DFT results

1. tetragonal Ba2Nb5O9(001)/orthorhombic perovskite BaTiO3(100) interface: r²SCAN+rVV10 with HSE06 band edges (remark: this method failed a lab check: a barrier's change between two metals on one substrate) Ec − EF at the interface 0.28 eV, EF − Ev at the interface 3.23 eV
2. TiB2 on 6H-SiC(0001): r2SCAN meta-GGA interfacial energy per unit area (γ_int) 1.46 J/m²